Simulation summary

| crystal | symmetry | method | result |
|---|---|---|---|
| orthorhombic ZnBaNa2Sb2 | Pmc21, orthorhombic | r²SCAN+rVV10 | avg. Bader vol. (Na) 11.3 Å3; avg. Bader vol. (Ba) 28.4 Å3; avg. Bader vol. (Zn) 20.9 Å3; avg. Bader vol. (Sb) 52.2 Å3 |
| orthorhombic Ta3InO9 | Pnma, orthorhombic | r²SCAN | mean atomic volume 11 Å³ per atom |
| tetragonal CoFe4Zr5 | P4/mmm, tetragonal | r²SCAN | ρλ along the worst axis 24.6 ×10⁻¹⁶ Ω m² |
| Ca2Ni4AlSn3 | P-4m2 | r²SCAN | DOS at the Fermi level 0.60 per eV per atom |
| trigonal Sn2Au3 | P-3m1, trigonal | r²SCAN | partial DOS of Au 5d states at E_F per eV and Au atom 0.085; partial DOS of Sn 5s states at E_F per eV and Sn atom 0.084; partial DOS of Sn 5p states at E_F per eV and Sn atom 0.41 |
| K3Pd2O4 | Cmcm | r²SCAN | mean atoms-in-molecules (AIM) charge on K 0.83 e; mean atoms-in-molecules (AIM) charge on Pd 0.84 e; mean atoms-in-molecules (AIM) charge on O -1.04 e |
| orthorhombic Zn9Fe4Zr11 | Cmmm, orthorhombic | r²SCAN | on-site magnetic moment m_Fe 1.68 Bohr magnetons |
| hexagonal ZnSc2C | P63/mmc, hexagonal | r²SCAN | mean atomic volume 17 Å³ per atom |
| monoclinic Al2Zn4Ti3 | C2/m, monoclinic | r²SCAN | DOS at the Fermi level 0.54 per eV per atom |
| Mg5Al2 | C2/m | r²SCAN | avg. Bader vol. (Mg) 9.4 Å3; avg. Bader vol. (Al) 48.0 Å3 |
| cubic PuBaF6 | Fm-3m, cubic | HSE06 | calculated band gap E_g 4.1 eV |
| tetragonal CoScSi3 | I4mm, tetragonal | r²SCAN | real relative permittivity (n² − k²) at 633 nm -0.46; imaginary part of the dielectric constant at a wavelength of 633 nm 30 |